Compound, Space group, System, Functional, Remark, Result
MgZnSe2, R3m, -3% biaxial strain in the (0001) plane, PET-OMat-S (machine-learned potential), -, average volume per atom 24.3 A^3/atom
TiV3NiZn, I4/mmm, -, r2SCAN+rVV10, -, "near-Fermi-level density of states (DOS, window half-width ≈ 0.4 eV) 0.975 states/eV per atom"
NiPtGeO6, Cm, -, DFT (PBEsol), -, calculated VBM–CBM gap 0.74 eV
Ti3Pt2Al, P4/mmm, -, DFT (r2SCAN), -, average volume per atom 15.5 A^3/atom
NaLiZrSe3, C2/m, "+1.6% biaxial strain in the (001) plane, other dimensions held", DFT (PBEsol), -, E_strain 3.553 meV/atom; mean biaxial stress (tension positive) 1.577 GPa
CaZnBr2, R-3m, -, DFT (PBEsol), doubtful: two programs disagree under PBEsol, average volume per atom 39.0 A^3/atom
WTaGeSi3, Cm, -, hybrid DFT (HSE06), -, formation enthalpy -0.32 eV atom⁻¹
TiZn2Sb, P4/mmm, -, r2SCAN+SOC, doubtful, average Fermi velocity 4.707 10⁵ m/s
HfNbF6, Fm-3m, -, DFT (r2SCAN), "doubtful: a missing or small moment may come from starting with too little spin, or none", lowest optical phonon frequency at Γ (imaginary shown as negative) 66.23 cm^-1
CdSiPAs, I2_12_12_1, -, r2SCANh, -, calculated minimum direct band gap 1.960 eV
SrCaSn3O8, Cm, -, DFT (PBEsol), doubtful, harmonic average of the effective mass of holes over crystal directions 4.708 m_e
CsRbAlInO4, P2/m, -, SevenNet-0 (machine-learned potential), -, formation enthalpy -1.73 eV atom⁻¹